Calculated properties

Zn(C₂H₅)₂ adsorbed on the Mo(110) surface with 2.3 preadsorbed Cp ligands per nm², surface cell area 1.75 nm²; rev-vdW-DF2; shortest Zn–Mo bond length between adsorbate and surface 2.62 angstrom; shortest C–Mo bond length between adsorbate and surface 2.40 angstrom; largest Zn-C bond length inside the adsorbate 2.24 angstrom; C–C bond distance in the adsorbate 1.53 angstrom